DFT results

At the DFT (r2SCAN) level, a Ga atom (neighbours O at 1.90, 1.91, 1.91, 1.97 and 2.01 Å; nearest metal Ga at 2.84 Å; 5.17 Å from the defect) at an O vacancy (charge +1; the missing O was bonded to 3 Ga; nearest metals Ga at 1.9 Å, Ga at 2.1 Å, Ga at 2.4 Å, Ga at 2.4 Å and Ga at 3.2 Å) in non-crystalline Ga-Zn oxide of metal composition Ga:Zn = 5:1 (remark: not checked against measurements; a learned potential made the glass; this method's Ga and In couplings were 30 to 70% too small in two measured radicals; the isotropic part lacks core polarization; this form is never the stable one in HSE06) shows an isotropic hyperfine coupling a_iso of gallium-69 of 38.4 MHz, a principal value of A(⁶⁹Ga) with the smallest magnitude of 35.7 MHz, a ⁶⁹Ga HFC tensor principal value of intermediate magnitude of 36.3 MHz and a principal value of A(⁶⁹Ga) with the largest magnitude of 43.2 MHz.
According to HSE06 on r2SCAN geometries, a Ga atom (neighbours O at 1.82, 1.83 and 1.83 Å; nearest metal Ga at 2.61 Å; 4.83 Å from the defect) with the most spin in its sphere at an O vacancy holding one H (charge 0; as H on metal; the missing O was bonded to 3 Ga; nearest metals Ga at 1.7 Å, Ga at 1.8 Å, Ga at 2.4 Å, Ga at 3.0 Å and Ga at 3.2 Å) in amorphous Ga2O3 (remark: not checked against measurements; a learned potential made the glass; this method's Ga and In couplings were 30 to 70% too small in two measured radicals; the isotropic part lacks core polarization; this form is never the stable one in HSE06) has an isotropic hyperfine coupling a_iso of gallium-69 of 1143 MHz, a principal value of A(⁶⁹Ga) with the smallest magnitude of 1076 MHz, a ⁶⁹Ga HFC tensor principal value of intermediate magnitude of 1077 MHz and a principal value of A(⁶⁹Ga) with the largest magnitude of 1276 MHz.